Calculated properties

rev-vdW-DF2 gives a lone Bi adatom on F/Si(111) with every first-layer Si atom bearing one F (remark: the same calculation in r2SCAN+rVV10 missed its lab check on metal adatoms; the adatom is metastable, as it's lower once it enters or rearranges the surface; an idealized termination) an E_ads (vs. isolated atom, negative = bound) of -0.191 eV.
PBEsol on HSE06 geometries gives F on N's site next to Mn on Ga's site in wurtzite GaN (P63mc) (charge +2, spin 2, about Cs symmetry, nucleus: Ga with 4 N at 1.94 to 1.97 Å, 3.3 Å from the atom with the most spin) (remark: the isotropic part lacks core polarization) an A_iso(⁶⁹Ga) of 19.5 MHz and a ⁶⁹Ga anisotropic hyperfine parameter b (A∥ = a + 2b) of 1.35 MHz.
r2SCAN gives the 12 non-hydroxyl O atoms (those within 4 Å of the defect) at interstitial H (charge -1; as a hydroxyl; nearest metals Ga at 2.4 Å, In at 2.5 Å, In at 2.6 Å, In at 2.6 Å and In at 2.9 Å) in amorphous In-Ga oxide (In:Ga = 2:1) (remark: not checked against measurements; a learned potential made the glass; it may ionize in a larger cell; metals trap two of the electrons, and in HSE06 such forms are almost never as stable as charge +1; without the cell's charged background, about 0.2 eV higher per unit of positive charge) an average O 1s XPS binding-energy shift (initial-state approximation, referenced to the same atoms without the defect) of 0.03 eV.
r2SCAN+rVV10 gives P21/c Hf0.5Zr0.5O2 co-doped with 6.25% La and 6.25% Y on the cation sublattice, charge-compensated by vacancies on 3.12% of O sites (no applied stress, one SQS realization with cell contents Hf14Zr14La2Y2O62) (remark: not checked against measurements) a bulk modulus K (VRH) of 166 GPa and a shear modulus (Voigt–Reuss–Hill average) of 87 GPa.
r2SCAN+rVV10 predicts that the band of the symmetric N-H stretch of weakly hydrogen-bonded NH2 bonded to Si (one mode per cell) at the reacting site after the step N-H* + Si(nPr)(OMe)3 → N-Si(nPr)(OMe)2* + MeOH on NH2/NH-terminated β-Si3N4(0001) (6.0 NH2 nm⁻², 6.0 NH nm⁻²) (in-plane cell area of 1.5 nm²) (remark: such values missed their lab check in r2SCAN+rVV10; the product may have lower forms) has a wave number (harmonic) of 3484 1/cm and a harmonic frequency ω of the deuterated analog (D for H) of 2518 1/cm.
ωB97X-D3(BJ) gives the transition state of the gas-phase protolysis MoF6 + PH3 → Mo(PH2)F5 + HF (singlet path) a length of the Mo-F bond being cleaved of 2.15 angstrom, a MBO(Mo–F) for the breaking bond of 0.50, a length of the H-P bond being cleaved of 1.60 angstrom, a MBO(H–P) for the breaking bond of 0.60, a bond-forming Mo···P distance of 2.52 angstrom and a Mayer bond index for the forming Mo-P bond of 0.96.
r2SCAN predicts that ZnO (space group P63mc) doped with 2.6×10²¹ cm⁻³ Bi (6.25% of the Zn sublattice) (periodically repeated neutral dopants, lattice constants fixed at the undoped r2SCAN values, no SOC) (remark: not checked against measurements) has a host-core-aligned shift of the valence band maximum (VBM) with doping of 0.051 eV, an unfolded spectral weight of the valence band maximum of 76 %, a Bi-projected weight of the valence-band edge of 0.0 %, a shift of the conduction band minimum on doping, referenced to the host atomic cores of 0.650 eV, an unfolded weight at the conduction band edge E_c of 59 % and a proportion of the CBM wavefunction residing on Bi of 10 %.
LAK on r2SCAN geometries gives an In atom (bonded to 5 O at 2.05 to 2.37 Å) (the higher in coupling of 2 such) in amorphous In-Ga oxide (In:Ga = 1:1) (defect-free, quenched sample 8) (remark: such values missed their lab check, which had only other elements; a learned potential made the glass) a ¹¹⁵In NQCC (C_Q) of 334 MHz.